Computed values

Q: What does GFN1-xTB (tight binding) give for w-BN (+1% uniaxial strain parallel to [1-100])?
A: The total energy per atom referenced to zero strain is 1.577 meV per atom and the uniaxial stress σ (positive in tension) is 8.516 GPa.

Q: What does PET-OMAD-S+D3(BJ) (machine-learned potential) give for brookite (TiO2) (+3% [010] uniaxial strain, lateral dimensions fixed)?
A: The total energy per atom referenced to zero strain is 8.443 meV per atom and the uniaxial stress σ (positive in tension) is 8.596 GPa.